First-principles data

When a Co1 Se4 V2(40-1) slab in C2/m, monoclinic (Co0.5Se0.5 (out of CoSe2) termination above half a plane of V, half a plane of Se, half a plane of Se, half a plane of V, Co0.5Se1.5 (out of CoSe2) and V, from the bulk band edges) is calculated with HSE06 hybrid DFT, the E_vac − E_CBM is 4.1 eV.

We ran r2SCAN meta-GGA on a Cr5 Ge3(101) slab in I4/mcm, tetragonal (half a plane of Cr termination above Ge) and found that its work function is 4.4 eV.

When a sulfur vacancy defect in Bi2 S2 Te1 in R3m, rhombohedral (site 3a at 0 0 0.83, in the growth that favours it most) is calculated with r2SCAN+rVV10 with HSE06 band edges (remark: further charges may be stable), the E_f(q = +2, EF = E_VBM) is -0.83 eV, the E_f(q = +1, EF = E_VBM) is 0.31 eV and the E_f(q = 0, EF = E_VBM) is 1.08 eV.

When a Ca5 Ga2 N4(010) slab in Cmce, orthorhombic (half a plane of N termination above half a plane of Ca, half a plane of Ca, half a plane of N and Ca) is calculated with r2SCAN meta-GGA, the outward displacement of the outermost N atoms relative to the slab centre is -0.44 Å.